DFT results

* monoclinic As2Te3, temperature: 300: Boltzmann equation in PET-MAD (on a structure that the potential relaxed and DFT didn't) free path beyond which half of the heat is carried at 300 K by the Boltzmann equation in a learned potential 11.5 nm